Calculated properties

[r2SCAN+rVV10] TlBiCdCl6 (P-31c): dNN(Cd–Cl) = 2.63 Å, dNN(Bi–Cl) = 2.72 Å, dNN(Tl–Cl) = 3.15 Å
[r2SCAN meta-GGA] tetragonal Zr2NbPt (P4/mmm, tetragonal): dNN(Zr–Pt) = 2.91 Å, dNN(Zr–Nb) = 2.94 Å
[r2SCAN meta-GGA] YPd3Au4 (I4/mmm): dNN(Pd–Au) = 2.80 Å, dNN(Y–Pd) = 2.93 Å
[r2SCAN+U] monoclinic Na2VOF4 (C2/c, monoclinic): dNN(V–O) = 1.60 Å, dNN(V–F) = 1.90 Å, dNN(Na–F) = 2.24 Å
[r2SCAN meta-GGA] tetragonal NiPt12In3 (P4/mmm, tetragonal): dNN(Ni–Pt) = 2.71 Å, distance between nearest platinum atoms = 2.71 Å, dNN(Pt–In) = 2.82 Å
[r2SCAN meta-GGA] La2SnO5 (Pbam): dNN(Sn–O) = 2.07 Å, dNN(La–O) = 2.38 Å
[r2SCAN meta-GGA] rhombohedral Y3Ir7Ga2 (R-3m, rhombohedral): dNN(Ir–Ga) = 2.52 Å, distance between nearest iridium atoms = 2.61 Å, dNN(Y–Ir) = 3.08 Å, dNN(Y–Ga) = 3.14 Å
[r2SCAN meta-GGA] monoclinic Pd4B (C2/c, monoclinic): dNN(Pd–B) = 2.03 Å
[r2SCAN meta-GGA] monoclinic Na2MnNp2S6 (C2/m, monoclinic): dNN(Mn–S) = 2.57 Å, dNN(Np–S) = 2.69 Å, dNN(Na–S) = 2.89 Å
[r2SCAN meta-GGA] tetragonal Ti5AgAl4 (P4/mmm, tetragonal): distance between nearest silver atoms = 2.82 Å, distance between nearest aluminum atoms = 2.82 Å, distance between nearest titanium atoms = 2.82 Å
[r2SCAN+rVV10] orthorhombic Ta2NbMoTe8 (Imm2, orthorhombic): dNN(Mo–Te) = 2.73 Å, dNN(Nb–Te) = 2.79 Å, dNN(Ta–Te) = 2.79 Å
[r2SCAN meta-GGA] rhombohedral CsRu2O8 (R-3m, rhombohedral): dNN(Ru–O) = 1.70 Å, dNN(Cs–O) = 3.12 Å
[r2SCAN meta-GGA] cubic AgSe2 (Pa-3, cubic): distance between nearest selenium atoms = 2.31 Å, dNN(Ag–Se) = 2.76 Å
[r2SCAN meta-GGA] rhombohedral Li4Pa3PuSe8 (R-3m, rhombohedral): dNN(Li–Se) = 2.79 Å, dNN(Pa–Se) = 2.90 Å, dNN(Pu–Se) = 2.94 Å
[r2SCAN meta-GGA] orthorhombic CaLaCo (Cmcm, orthorhombic): distance between nearest cobalt atoms = 2.26 Å, dNN(La–Co) = 2.98 Å, distance between nearest calcium atoms = 3.89 Å
[r2SCAN meta-GGA] SrLa4Al4TiO15 (Pmma): dNN(Al–O) = 1.89 Å, dNN(Ti–O) = 1.91 Å, dNN(La–O) = 2.62 Å, dNN(Sr–O) = 2.69 Å
[r2SCAN+rVV10] triclinic CsNpSn2Br8 (P-1, triclinic): dNN(Sn–Br) = 2.68 Å, dNN(Np–Br) = 2.86 Å, dNN(Cs–Br) = 3.49 Å
[r2SCAN meta-GGA] trigonal Ba3Y2ReO9 (P-3m1, trigonal): dNN(Re–O) = 1.92 Å, dNN(Y–O) = 2.15 Å, dNN(Ba–O) = 2.90 Å
[r2SCAN meta-GGA] tetragonal Y5MgIn4 (P4/mmm, tetragonal): dNN(Y–In) = 3.23 Å, dNN(Y–Mg) = 3.26 Å
[r2SCAN meta-GGA] trigonal HfMo3Fe8 (P3m1, trigonal): distance between nearest iron atoms = 2.39 Å, dNN(Mo–Fe) = 2.73 Å, dNN(Hf–Fe) = 2.85 Å
[r2SCAN meta-GGA] trigonal NaBaPO4 (P3m1, trigonal): dNN(P–O) = 1.52 Å, dNN(Na–O) = 2.24 Å, dNN(Ba–O) = 2.60 Å
[r2SCAN meta-GGA] tetragonal Ca2PdPt4Si3 (P-4m2, tetragonal): dNN(Pt–Si) = 2.30 Å, dNN(Pd–Pt) = 2.61 Å, dNN(Ca–Pt) = 3.04 Å
[r2SCAN+rVV10] rhombohedral Li2NbI6 (R-3, rhombohedral): dNN(Nb–I) = 2.81 Å, dNN(Li–I) = 2.94 Å
[r2SCAN meta-GGA] hexagonal Cr3GeC2 (P6_3/mmc, hexagonal): dNN(Cr–C) = 1.98 Å, dNN(Cr–Ge) = 2.66 Å